rev-vdW-DF2 gives HCOOH on N(CH<sub>3</sub>)<sub>2</sub>/Mo(321) at a precoverage of 3.6 N(CH<sub>3</sub>)<sub>2</sub>/nm² (surface cell area 1.11 nm²) (remark: this method missed its lab check on clean surfaces) an energy of adsorption (negative = exothermic) of -1.49 eV and a weakening of adsorption relative to the clean surface (positive if weaker) of 0.28 eV. DFT (r2SCAN) predicts that vacancy-mediated Be diffusion in AlOs (space group Pm-3m) (occupying the Al lattice site, associated with a missing Al atom) (remark: this method missed its lab check; an upper bound) has an extrinsic diffusion activation energy (fixed vacancy concentration) of 3.74 eV. PBE0-D3(BJ)/SMD//B3LYP-D4 predicts that the Si(SiH<sub>3</sub>)(OH)<sub>2</sub>-H cluster (silicon model) with its Si-H bond oxidized by peracetic acid and HF in aqueous solution (nonconcerted oxidation, 3 additional explicit H₂O, 1 M preformed etchant complex) (remark: this method missed its lab check; the change with temperature is unreliable) has a log10 k (Eyring, per bond, k in s⁻¹, 80 °C, 1 M preassociated etchant) of -0.8. DFT (r2SCAN) predicts that Ge substituting for C at the Lomer dislocation in C (space group Fd-3m) (Burgers vector 1/2⟨110⟩, line along ⟨110⟩, glide plane (001), core structure: 5/7 ring, one defect per 10.1 Å of line) (remark: the crystal between the cell's cores is strongly sheared) has a shortest interatomic distance from Ge in the bulk crystal (charge state 0) of 1.77 angstrom, a Löwdin atomic charge on Ge in the bulk (q = 0) of 1.05 e and a defect-induced volume change upon relaxation in the bulk, charge 0 of 11.0 Å^3. optB88-vdW on rev-vdW-DF2 geometries predicts that an ordered monolayer of the carboxylic acid C12H24O2 (R-COOH → RCOO* + H*, R = undecyl, H* on a surface anion) on clean AlN(10-10) surface (remark: this kind of calculation missed its lab check) has a most stable coverage by energy per molecule (among 2.59, 3.24 and 4.32) of 3.24 molecules/nm². DFT (r2SCAN) predicts that an In atom (bonded to 5 O; 3.47 Å from the defect) at interstitial H (charge -1; as a hydroxyl; nearest metals In at 2.4 Å, In at 2.5 Å, In at 2.7 Å, In at 2.9 Å and In at 2.9 Å) in amorphous In<sub>2</sub>O<sub>3</sub> (a-In<sub>2</sub>O<sub>3</sub>) (remark: not checked against measurements; a learned potential made the glass; it may ionize in a larger cell; metals trap two of the electrons, and in HSE06 such forms are almost never as stable as charge +1; includes a lasting rearrangement of the glass; without the cell's charged background, about 0.2 eV higher per unit of positive charge; with the core hole its sign may differ) has a ΔE<sub>B</sub>(In 1s, initial state) with respect to the pristine-film In average of 0.51 eV and a change in the atom's initial-state In 1s binding energy on introducing the defect of 0.07 eV. DD-PBE0 predicts that V_O containing one H in a-SnO<sub>2</sub> (E<sub>F</sub> = CBM, chemical-potential references ½O<sub>2</sub>, ½H<sub>2</sub>) (remark: a learned potential made the glass; not checked against measurements; some of its traps are shallow in r2SCAN, and may ionise in a larger cell; at some sites another trap is over 1 eV lower) has a site-to-site standard deviation of the formation energy in charge state -1 of 0.87 eV. PBEsol on rescaled r²SCAN geometries predicts that a free-standing wire, 0.47 nm across and running along [100], of AlSc (space group Pm-3m) (wire stoichiometry Al<sub>2</sub>Sc, 3 atoms in the 1D unit cell) (remark: this method missed its lab check on elements' work functions; the relaxation wasn't fully converged) has a work function Φ of 3.40 eV. hybrid DFT (HSE06) gives a substitutional Bi dopant adjacent to a substitutional Zn dopant in Si (charge 0, spin 1/2, about Cs symmetry, nucleus: Si with 4 Si at 2.36 Å, 3.75 Å from the atom with the most spin, mean of 2 alike) (remark: probably depends on the cell's size; the isotropic part lacks core polarization) an A<sub>iso</sub>(²⁹Si) of -9.78 MHz and an axial component b of the ²⁹Si hyperfine tensor (A∥ = a + 2b) of -4.44 MHz. r²SCAN+rVV10 on r²SCAN geometries predicts that the recoil ejection of HfBr2 from the surface of amorphous HfO2 with 6.7 OH per nm², then modified (OH replaced by Br: 6.7 per nm²) (kick along the outward normal to the group HfBr2 as a whole, which has 2 Hf-O and 1 Hf-Br bonds to the surface and whose Hf lies 2.07 Å below the highest atom, 1.19 nm² cell at 0 K) (remark: not checked against measurements; a learned potential made the glass) has a frozen-fragment dissociation energy for loss of neutral HfBr<sub>2</sub> of 12.07 eV. HSE06 on r²SCAN geometries gives an O atom (bonded to 3 In and 1 Zn at 1.97 to 2.28 Å) in amorphous indium zinc oxide with an atomic In:Zn ratio of 5:1 (quenched, defect-free, sample ID 5) (remark: such values missed their lab check; a learned potential made the glass) a ¹⁷O NMR quadrupolar coupling parameter C_Q of 2.43 MHz. r²SCAN+rVV10 on rev-vdW-DF2 geometries predicts that an ordered monolayer of the carboxylic acid C12H25NO2 (R-COOH → RCOO* + ½ H2, R = 11-aminoundecyl) on clean NiAl(110) surface (surface density 3.46 molecules per nm², 2 in each cell) (remark: not checked against measurements) has a reaction energy per molecule relative to the uncoated surface and gas-phase molecules (negative = favorable) of -2.37 eV and a bare-surface work function Φ<sub>0</sub> of 4.86 eV. hybrid DFT (HSE06) gives a Si vacancy plus added H near the amorphous SiO<sub>2</sub>/amorphous InGaZnO<sub>4</sub> interface (1.8 Å from interface 1 on the amorphous SiO<sub>2</sub> side) (remark: one site in one model; includes a wider rearrangement of the stack; a broken-symmetry spin state; not checked against measurements) an energy released on binding a free H atom, with the defect in charge state +2 both before and after of 4.21 eV. DFT (r2SCAN) gives an O vacancy with added SH near the interface of amorphous Al2O3 on amorphous InGaZnO4 (0.2 Å into the amorphous InGaZnO4 from interface 1) (remark: one site in one model; a lower structure may be missing; the passivant doesn't stay bonded at the defect; an unsure charge correction; not checked against measurements) a binding energy with respect to a gas-phase SH radical (positive when bound) for E<sub>F</sub> at the valence band edge of amorphous InGaZnO<sub>4</sub> of 4.79 eV and an E<sub>bind</sub> relative to a free SH radical (E<sub>F</sub> = E<sub>V</sub> + E<sub>g</sub>/2 in amorphous InGaZnO<sub>4</sub>, positive if exothermic) of 2.53 eV. DFT (r2SCAN) predicts that BN (space group P6<sub>3</sub>mc) (hexagonal wurtzite, tensile loading parallel to [2-1-10], cell otherwise free to deform) has a lateral strain normal to both the tensile axis and [0001] at 15% elongation of -1.8 %. hybrid DFT (HSE06) predicts that a substitutional Ge impurity at the Ga site in ordered Ga<sub>0.25</sub>Al<sub>0.75</sub>P (space group P-43m) (ordered alloy, chemical potentials referenced to the elemental phases) (remark: not checked against measurements) has a midgap formation energy of 1.00 eV, a favoured charge state with the Fermi energy at the middle of the band gap of 1 e, an energy of formation for net charge +1 with the electron chemical potential at the VBM of -0.15 eV and an energy of formation for net charge 0 with the electron chemical potential at the VBM of 1.98 eV.